Calculated properties

r2SCAN meta-GGA run on Ba2Ag4InSn3 (space group P-4m2) finished: bulk modulus B0 = 53 GPa
r2SCAN+SOC run on Sr6Cu3P5 (space group P42mc) finished: magnitude of the valence-band spin splitting = 0.00 meV, conduction-band spin splitting Δc = 0.00 meV
r2SCAN meta-GGA run on SrRuSi (space group P4/nmm) finished: E_form = -0.7 eV per atom
r2SCAN meta-GGA run on YbAu2 (space group I4/mmm) finished: average atomic basin volume of ytterbium from Bader analysis = 14.7 Å^3, average atomic basin volume of gold from Bader analysis = 23.9 Å^3
r2SCAN meta-GGA run on Sc3IrO (space group Pm-3m) finished: N(EF) including spin-orbit coupling = 0.98 per eV per atom, spin-orbit-corrected cohesive energy E_coh = 5.96 eV per atom
r2SCAN meta-GGA run on Sr2Ag3AlSn4 (space group P-4m2) finished: volume = 25 A^3/atom
r2SCAN meta-GGA run on Sc4PdAg2Ga (space group R-3m) finished: Sc 3d electron count per atom (filled states) = 1.8, EF-referenced center of mass of the occupied Sc 3d partial DOS = -1.96 eV, Pd 4d electron count per atom (filled states) = 9.3, EF-referenced center of mass of the occupied Pd 4d partial DOS = -3.53 eV, Ag 4d electron count per atom (filled states) = 9.7, EF-referenced center of mass of the occupied Ag 4d partial DOS = -5.53 eV
r2SCAN meta-GGA run on Hf2Zr2O (space group P4/mmm) finished: interband ε2 averaged over 800–2500 nm = 30
r2SCAN meta-GGA run on filled skutterudite EuFe4P12 finished: Vzz(Eu) = 0.00 ×10²¹ V/m², Vzz(Fe) = 4.01 ×10²¹ V/m², Fe-site field-gradient asymmetry parameter = 0.00, Vzz(P) = -5.56 ×10²¹ V/m², P-site field-gradient asymmetry parameter = 0.68
r2SCAN meta-GGA run on La2Cu3AuSn4 (space group P-4m2) finished: mean Bader effective charge QB of La = 1.53 e, mean Bader effective charge QB of Cu = -0.40 e, mean Bader effective charge QB of Au = -1.05 e, mean Bader effective charge QB of Sn = -0.20 e
r2SCAN meta-GGA run on ZrO2 (zirconia) (space group Pnma) finished: CBM effective mass = 1.30 m₀
r2SCAN meta-GGA run on Mg3CoPd2Sn3 (space group P-62m) finished: magnitude of the Co quadrupole coupling constant = 98.5 MHz, position of the highest-frequency peak in the cobalt NQR spectrum = 21.1 MHz, Vzz(Pd) = 4.90 ×10²¹ V/m², Pd-site field-gradient asymmetry parameter = 0.02, magnitude of the Pd quadrupole coupling constant = 78.3 MHz, position of the highest-frequency peak in the palladium NQR spectrum = 23.5 MHz
r2SCAN meta-GGA run on La7Ir2Te2 (space group Imm2) finished: logarithmic volume derivative of the magnetic moment = 7.12, bulk modulus = 46.3 GPa
r2SCAN+rVV10 run on Hg3ZrS2Cl6 (space group P21/c) finished: conduction-band mass along the layers = 1.2 m₀, conduction-band density-of-states effective mass = 2.1 m₀, effective conduction band density of states (300 K) = 7.8e+19 cm⁻³, energy distance from the lowest conduction band to the next = 0.00 eV, hole effective mass = 3.4 m₀, in-plane hole mass = 5.9 m₀
r2SCAN meta-GGA run on GaOsO4 (space group I41md) finished: nearest-neighbour bond length d(Os–O) = 1.93 Å, nearest-neighbour bond length d(Ga–O) = 1.95 Å
r2SCAN+rVV10 run on HgInZrI6 (space group P312) finished: largest local spin moment inside an integration sphere = 0.24 Bohr magnetons
r2SCAN meta-GGA run on LaPtAl11 (space group C2/m) finished: N(EF) including spin-orbit coupling = 0.41 per eV per atom, spin-orbit-corrected cohesive energy E_coh = 4.06 eV per atom
r2SCAN meta-GGA run on Hf2Fe2Ir2GaAl (space group P-4m2) finished: mean Bader effective charge QB of Hf = 1.65 e, mean Bader effective charge QB of Fe = -0.43 e, mean Bader effective charge QB of Ir = -2.34 e, mean Bader effective charge QB of Ga = 0.35 e, mean Bader effective charge QB of Al = 1.90 e
r2SCAN+rVV10 run on NdSBr (space group P21/c) finished: conduction-band density-of-states effective mass = 1.3 m₀, effective conduction band density of states (300 K) = 3.7e+19 cm⁻³, energy distance from the lowest conduction band to the next = 0.03 eV, hole effective mass = 1.1 m₀, valence-band density-of-states effective mass = 6.1 m₀, effective density of states for holes at T = 300 K = 3.7e+20 cm⁻³
r2SCAN meta-GGA run on epsilon carbide (Fe3C) finished: real dielectric function ε1(633 nm) = 3.0, imaginary part of the dielectric function at 633 nm = 23
r2SCAN meta-GGA run on Zr2GaN (space group R3m) finished: bulk modulus B0 = 152 GPa
r2SCAN+rVV10 run on C20H12CuN2O4 (space group C2/c) finished: nearest-neighbour bond length d(H–C) = 1.08 Å, nearest-neighbour bond length d(C–O) = 1.24 Å, nearest-neighbour bond length d(N–C) = 1.33 Å, shortest C–C bond length = 1.36 Å, nearest-neighbour bond length d(Cu–O) = 1.93 Å
r2SCAN+U run on RbFeCr2O8 (space group Pnma) finished: electron effective mass along the b axis = 6.2 m₀, conduction-band effective mass along c = 32 m₀
HSE06 hybrid DFT run on NaYTiO4 (space group Pbcm) finished: calculated bandgap = 4.2 eV
r2SCAN meta-GGA run on Ti3FeNi2 (space group P4/mmm) (remark: metallic, and in good metals electrons carry most of the heat) finished: K/μ = 3.13, longitudinal speed of sound = 5.77 km/s, shear sound velocity = 2.73 km/s, average acoustic velocity = 3.07 km/s, θ_Debye = 386 K, theoretical minimum κL = 1.1 W/(m·K)
r2SCAN meta-GGA run on wurtzite beryllium sulfide (space group P63mc) finished: Vzz(Be) = 0.01 ×10²¹ V/m², Be-site field-gradient asymmetry parameter = 0.00, magnitude of the Be quadrupole coupling constant = 0.013 MHz, position of the highest-frequency peak in the beryllium NQR spectrum = 0.006 MHz, Vzz(S) = 0.44 ×10²¹ V/m², S-site field-gradient asymmetry parameter = 0.00
r2SCAN+U run on MgTi2VO6 (space group R3) finished: mh* (ab plane) = 8.3 m₀
r2SCAN+rVV10 run on BaMgS2 (space group Pnma) finished: mean Bader effective charge QB of Ba = 1.49 e, mean Bader effective charge QB of Mg = 1.67 e, mean Bader effective charge QB of S = -1.58 e
r2SCAN meta-GGA run on CaRu2Ga3 (space group P6/mmm) finished: wavelength of the reflectance dip = 600 nm, reflectance at the dip minimum = 38 %
r2SCAN meta-GGA run on Pd3Pt2Cu6 (space group R-3m) finished: ρ × λ (worst axis) = 20.4 ×10⁻¹⁶ Ω m²
r2SCAN meta-GGA run on Hf2TiIn3 (space group Cmmm) finished: Hf 5d electron count per atom (filled states) = 3.2, EF-referenced center of mass of the occupied Hf 5d partial DOS = -1.84 eV, Ti 3d electron count per atom (filled states) = 2.8, EF-referenced center of mass of the occupied Ti 3d partial DOS = -1.34 eV, In 5s electron count per atom (filled states) = 1.0, EF-referenced center of mass of the occupied In 5s partial DOS = -6.39 eV
r2SCAN meta-GGA run on NbNi2Pd (space group Pmmn) finished: real dielectric function ε1(633 nm) = 8.4, imaginary part of the dielectric function at 633 nm = 34